Computed values

* alpha-tetrathiafulvalene (C6H4S4) in P21/c, +1.5% biaxial (001) strain at constant perpendicular cell length: r²SCAN+D3(BJ) calculated smallest direct gap 1.492 eV
* O2BrF in Cc, at 3 GPa: SevenNet-l3i5+D3(BJ) (machine-learned potential) volume 14.2 Å³ per atom
* C16H11ClO in P1, biaxially strained by -0.5% in the (001) plane: rVV10 (remark: doubtful) electron effective mass 6.27 electron masses
* Mo7Co6 in R-3m: DFT (r2SCAN) calculated band gap 0.00 eV
* L12 Ni3Fe in Pm-3m, +3% biaxial strain in the (111) plane: PBEsol+SOC density of states within about 0.2 eV of the Fermi level 0.777 states/eV per atom, largest spin moment on one atom 2.910 μB, largest orbital moment on one atom, in size 0.059 μB; vs measured: unstrained Ni3Fe (Cu3Au type, Pm-3m): ordered moment 2.99 μB (for Fe, ordered state)
* Mg6Te5Se in C2/m, under uniaxial strain of -3.6% in the [010] direction: hybrid DFT (HSE06) electron effective mass 0.23 electron masses
* Cu2Ru in P-3m1: RPA@PBEsol (remark: doubtful: it includes the strain energy of another functional's geometry) formation energy 0.20 eV per atom
* Zn3HgMgS5 in Imm2, cell parameters taken from MgHgZn3Se5: hybrid DFT (HSE06) calculated smallest direct gap 1.960 eV